Simulation summary

1. 4H polytype of SiC (P6₃mc) with magnesium substituted for 6.25% of its carbon atoms (3.0×10²¹ dopants per cm³), periodic array of neutral dopants, site beside 4 Si (quasi-cubic), at the undoped r2SCAN lattice, site symmetry 1, no spin-orbit coupling: TASK on r2SCAN geometries (remark: not checked against measurements; the structure may be peculiar to so small a cell; another form is close in energy, and other methods may prefer it) doping-induced shift of the lowest sublevel of the split valence band edge -0.236 eV, lowest-sublevel spectral weight of the split valence band edge E_v 39 %, dopant-induced energy shift of the second-lowest-lying state split from the valence-band edge -0.175 eV, spectral weight carried by the second-lowest component of the split valence band maximum 33 %